Simulation summary

Within r2SCAN meta-GGA, Mg_Ta in anosovite-type N5Ta3 (8f site, 6-fold N coordination, ⟨d⟩ = 2.09 Å) (remark: this charge state isn't settled) is found to have a Mg site-projected magnetic moment inside the PAW augmentation sphere, defect charge 0 of 0.00 μ_B.
Interstitial Mg in Si2CN4 (Aea2) was studied in r2SCAN meta-GGA (remark: a lower state may be missing; this charge state isn't settled), where its Mg site-projected magnetic moment inside the PAW augmentation sphere, defect charge +1 equals 0.02 μ_B.